First-principles data

Task: estimate the r2SCAN+rVV10 result for trigonal KNaNb2Te4 in P-3m1.
Answer: mass density 5.95 g cm⁻³, decomposition energy (negative if stable) 33 meV per atom and cohesion energy 3.96 eV atom⁻¹